WCl2 adsorbed on the Si-terminated (112) surface of tetragonal WSi2 by rev-vdW-DF2 => net adsorbate charge (Bader partitioning of the electron density) -0.63 e, adsorption-induced work function change at a coverage of one adsorbate per 1.24 nm² 0.43 eV, highest harmonic vibrational frequency of the adsorbate 339 cm⁻¹
Al(CH3)3 adsorbed on Rh(111) precovered with 7.0 CH3 per nm², 1.01 nm² cell by rev-vdW-DF2 => net adsorbate charge (Bader partitioning of the electron density) -0.01 e, work function change upon adsorption, ΔΦ 0.60 eV, highest harmonic vibrational frequency of the adsorbate 3002 cm⁻¹
Ta((CH3)3CN)(HN(CH3)2)(N(CH3)2)2(NH) adsorbed on N-terminated ε-TaN(10-11) by rev-vdW-DF2 => net adsorbate charge (Bader partitioning of the electron density) -0.65 e, adsorption-induced work function change at a coverage of one adsorbate per 1.96 nm² -1.12 eV, highest harmonic vibrational frequency of the adsorbate 3339 cm⁻¹
CH2C(O)CHC(CH2)O adsorbate on Ru(0001) by rev-vdW-DF2 => net adsorbate charge (Bader partitioning of the electron density) -1.08 e, adsorption-induced work function change at a coverage of one adsorbate per 1.02 nm² -0.38 eV, highest harmonic vibrational frequency of the adsorbate 3098 cm⁻¹
CO/r-SnO2(110) (clean), 0.78 intact molecules per nm² by r²SCAN+rVV10 (remark: electrons probably enter the slab's conduction band, so it's sensitive to the cell and method; a lower structure may have been missed; a bond of the surface opens) => Bader net charge on the adsorbed molecule or its fragments 1.03 e, vacuum level shift upon adsorption -0.04 eV
AlI2 adsorbed on Al/Co-terminated CoAl(110) by rev-vdW-DF2 (remark: a bond is so stretched that an adsorbate may be little more than its pieces; some starts fell apart, so it may be short-lived) => net adsorbate charge (Bader partitioning of the electron density) 0.40 e, adsorption-induced work function change at a coverage of one adsorbate per 0.91 nm² -0.04 eV, highest harmonic vibrational frequency of the adsorbate 448 cm⁻¹
Mo(NH2)Br adsorbate on the mixed molybdenum/nitrogen termination of beta-Mo2N(001) by rev-vdW-DF2 (remark: the program warned about an electronic state) => net adsorbate charge (Bader partitioning of the electron density) -0.48 e, adsorption-induced work function change at a coverage of one adsorbate per 1.08 nm² -0.27 eV, highest harmonic vibrational frequency of the adsorbate 3404 cm⁻¹
CO2 on θ = 0.25 ML O (fcc hollows, 2×2) on Ir(111), 0.98 intact molecules per nm² by r²SCAN+rVV10 => Bader net charge on the adsorbed molecule or its fragments 0.00 e, adsorption-induced work function change -0.24 eV
COS adsorption complex on clean Mo(110), 0.89 intact molecules per nm² by r²SCAN+rVV10 (remark: partly dissociated, with a bond stretched by over 18%; at best metastable, as a reacted form is lower in r2SCAN+rVV10) => Bader net charge on the adsorbed molecule or its fragments -1.53 e, adsorption-induced work function change 0.12 eV
CuO(cod) adsorbed on Cu(111), cod: 1,5-cyclooctadiene by rev-vdW-DF2 => net adsorbate charge (Bader partitioning of the electron density) -0.46 e, adsorption-induced work function change at a coverage of one adsorbate per 1.41 nm² -1.04 eV, highest harmonic vibrational frequency of the adsorbate 3031 cm⁻¹
adsorbed CHCHCHC on Al/Sc-terminated Al3Sc(111) by rev-vdW-DF2 => net adsorbate charge (Bader partitioning of the electron density) -2.94 e, adsorption-induced work function change at a coverage of one adsorbate per 1.16 nm² -0.17 eV, highest harmonic vibrational frequency of the adsorbate 3019 cm⁻¹
H2O adsorbed on bare amorphous Al2O3, coverage 0.90 per nm², intact by r²SCAN+rVV10 (remark: one small patch, and a learned potential made the glass; at best metastable, as a reacted form is lower in r2SCAN+rVV10) => Bader net charge on the adsorbed molecule or its fragments -0.01 e, vacuum level shift upon adsorption -0.25 eV
CH adsorbed on Co/Si-terminated CoSi(100) precovered with 12.8 Si per nm², 1.17 nm² cell by rev-vdW-DF2 => net adsorbate charge (Bader partitioning of the electron density) -1.72 e, work function change upon adsorption, ΔΦ 0.05 eV, highest harmonic vibrational frequency of the adsorbate 3098 cm⁻¹
TiCl4 on fluorinated monoclinic ZrO2(-111) with 18.0 F/nm², 0.75 intact molecules per nm² by r²SCAN+rVV10 (remark: partly dissociated, with a bond stretched by over 18%; the surface is metastable, as it has a lower form; a bond of the surface opens) => Bader net charge on the adsorbed molecule or its fragments 0.14 e, vacuum level shift upon adsorption 0.29 eV
CoCp2 adsorbed on amorphous InGaZnO4 with 6.9 OH per nm², 0.86 intact molecules per nm² by r²SCAN+rVV10 (remark: the gap nearly closes, so it's sensitive to the cell and method; one small patch, and a learned potential made the glass; the surface is metastable, as it has a lower form) => Bader net charge on the adsorbed molecule or its fragments 0.27 e, vacuum level shift upon adsorption -1.04 eV, adsorbate spin magnetic moment from Hirshfeld partitioning (absolute value) 0.69 Bohr magnetons
SiH2Cl2 adsorbed on hydroxylated wurtzite ZnO(10-10), with 3.0 terminal OH, 3.0 bridging OH and 3.0 H2O per nm², coverage 0.75 per nm², intact by r²SCAN+rVV10 (remark: at best metastable, as a reacted form is lower in r2SCAN+rVV10) => Bader net charge on the adsorbed molecule or its fragments 0.04 e, vacuum level shift upon adsorption 0.53 eV
iPrOH adsorbed on amorphous SiO2 with 2.1 OSiMe3 and 2.1 OH per nm², 0.69 intact molecules per nm² by r²SCAN+rVV10 (remark: distant slab atoms move, so it may depend on the cell's size; one small patch, and a learned potential made the glass; the surface is metastable, as it has a lower form) => Bader net charge on the adsorbed molecule or its fragments 0.03 e, vacuum level shift upon adsorption -0.31 eV
clean p(2×2) Ge(100) with tilted (buckled) surface dimers and adsorbed ZrCl4, 0.78 intact molecules per nm² by r²SCAN+rVV10 => Bader net charge on the adsorbed molecule or its fragments -0.30 e, vacuum level shift upon adsorption 0.44 eV
H2Se adsorbed on Si(100)-(2×1), with one OH and one H on each dimer, and every OH on the same side of the row, coverage 0.85 per nm², intact by r²SCAN+rVV10 => Bader net charge on the adsorbed molecule or its fragments 0.04 e, vacuum level shift upon adsorption 0.12 eV
RuH2(PF3)2* on Al-terminated RuAl(100) by rev-vdW-DF2 (remark: some starts fell apart, so it may be short-lived) => net adsorbate charge (Bader partitioning of the electron density) -2.03 e, adsorption-induced work function change at a coverage of one adsorbate per 1.07 nm² 1.40 eV, highest harmonic vibrational frequency of the adsorbate 1726 cm⁻¹
thiophene adsorbed on bare NiAl(110), 1.08 intact molecules per nm² by r²SCAN+rVV10 => Bader net charge on the adsorbed molecule or its fragments -1.38 e, adsorption-induced work function change -0.79 eV
HBr adsorption complex on clean Ta(110), 0.81 intact molecules per nm² by r²SCAN+rVV10 (remark: at best metastable, as a reacted form is lower in r2SCAN+rVV10) => Bader net charge on the adsorbed molecule or its fragments -0.04 e, adsorption-induced work function change -0.54 eV
surface species SiI2N(C(CH3)(NCH3))(CH3) on mixed-terminated (Co/Si) CoSi2(110) by rev-vdW-DF2 (remark: some starts fell apart, so it may be short-lived) => net adsorbate charge (Bader partitioning of the electron density) -0.31 e, adsorption-induced work function change at a coverage of one adsorbate per 1.21 nm² -0.82 eV, highest harmonic vibrational frequency of the adsorbate 3068 cm⁻¹
MeOH adsorbed on amorphous HfO2 with 6.7 OH per nm², 0.84 intact molecules per nm² by r²SCAN+rVV10 (remark: one small patch, and a learned potential made the glass) => Bader net charge on the adsorbed molecule or its fragments 0.00 e, vacuum level shift upon adsorption -0.28 eV